HfTaC2 in R-3m, (11-20) surface, 7.9 Å film
functional: DFT (PBE)
remark: doubtful: it includes the strain energy of another functional's geometry
E_surf: 3.59 J m-2

GaAl₂N₃ in Cm, Zn at the Ga position (ZnGa) (site 2 of 2), on 1 of 6 sublattice sites
functional: DFT (r2SCAN)
remark: doubtful
net magnetic moment of the simulation cell (spin only): 1 μ_B
largest single-site spin moment (m_max): 0.161 μ_B

Ta₃Ni₂Si in Fd-3m, neutral missing Ta atom (VTa), 24 atoms/cell
functional: DFT (PBE)
DOS within ~0.4 eV of E_F: 0.869 states/eV per atom

In6Sn in C2/m, (110) surface, 9.7 Å film
functional: DFT (PBE)
vacuum work function: 3.88 eV

titanium(IV) oxide in Pnma, (001) slab, film 4.5 angstroms in thickness
functional: DFT (r2SCAN)
computed E_g: 2.62 eV
lab value: bulk TiO2 (phase not stated): band gap 3.2 eV

ZrCuSiAs in P4/nmm
functional: DFT (PBEsol)
DOS within ~0.4 eV of E_F: 0.203 states/eV per atom

GaAlN₂ in P3m1, neutral missing Ga atom (VGa), 36 atoms/cell
functional: DFT (PBE)
net magnetic moment of the simulation cell (spin only): 3 μ_B
largest single-site spin moment (m_max): 0.458 μ_B

yttrium orthotantalate in P2₁, (100) slab, film 15.5 angstroms in thickness
functional: SevenNet-0 (machine-learned potential)
E_surf: 0.97 J m-2

ScIn₃O₆ in R3
functional: DFT (PBEsol)
electron effective mass m*: 0.27 m_0

SrCu₂O₂ in Fddd, Lu at the Sr position (LuSr), on 1 of 6 sublattice sites
functional: DFT (PBE)
unit-cell edge length a: 7.960 Å
lattice constant b: 7.888 Å
lattice constant c: 9.656 Å
average nearest-neighbor distance at the 6-coordinate dopant site: 2.305 Å
per-atom volume change ΔV/V_0: -0.313 %

GeBi2Se2Te2 in R3m, sheet, 1 layer
functional: r2SCAN+rVV10
remark: doubtful: it includes the strain energy of another functional's geometry
E_f: -0.18 eV per atom

InGaAlN₃ in Imm2, Si at the In position (SiIn), on 1 of 5 sublattice sites
functional: DFT (PBE)
computed largest E_g near the Fermi energy: 1.621 eV
computed E_LUMO − E_HOMO: 0.000 eV

TiMoSe2Te2 in P-6m2, Br substituting for Se, under -0.8% of biaxial strain in the (0001) plane (on the ordered crystal's own axes), 1 in 8
functional: PBE+D3(BJ)
unit-cell edge length a: 3.381 Å
lattice constant c: 13.32 Å
average nearest-neighbor distance at the 3-coordinate dopant site: 2.622 Å
per-atom volume change ΔV/V_0: -0.291 %

Te₈S in C2, (100) slab, film 7.4 angstroms in thickness
functional: DFT (PBE)
E_vac − E_CBM: 3.87 eV

Ga3PAsSb in P3m1, Te substituting for Sb, 11.1% Te
functional: DFT (PBEsol)
remark: doubtful
DOS within ~0.4 eV of E_F: 0.082 states/eV per atom

SnGeSi₂O₈ in C2
functional: SevenNet-l3i5 (machine-learned potential)
bulk modulus: 14 GPa

SnSi₅ in P3m1, (11-20) slab, H-terminated 8.0 Å slab
functional: DFT (PBEsol)
IP: 4.68 eV

LiSb in P4/mmm, neutral missing Sb atom (VSb), 32-atom host supercell, Li-rich regime
functional: DFT (PBEsol)
remark: doubtful
energy of formation: -0.34 eV

Sn6C5Ge in P3m1
functional: r2SCAN+rVV10
DOS within ~0.4 eV of E_F: 0.165 states/eV per atom

In4As3P in P-43m
functional: DFT (LDA)
remark: doubtful: it includes the strain energy of another functional's geometry
E_f: -0.17 eV per atom

sulvanite-type copper niobium sulfide
functional: DFT (PBE)
ε(0): 6.6

boron monophosphide in P6₃/mmc, free-standing 2D crystal, 3 layers thick
functional: DFT (LDA)
IP: 5.32 eV

Hf₂TiNb₃N₆ in P3m1
functional: DFT (PBE)
bulk modulus: 284 GPa

TiAl3-type VPd₃, (100) slab, film 3.8 angstroms in thickness
functional: WC
vacuum work function: 4.72 eV